Computed values

tetragonal rutile SnO2, V_Sn center, net spin 1 μB at charge -3 and 0 μB at charge -4 by HSE (remark: an unsure charge correction) -> ε(3-/4-) − Ev 2.44 eV, Ec − ε(3-/4-) 0.42 eV